According to PBEsol, the Fe-Mn-Pd-Ni compound Fe6Mn3PdNi2 in P4/mmm, tetragonal (remark: doubtful; without LO-TO splitting) has a highest zone-center phonon of 275 cm⁻¹.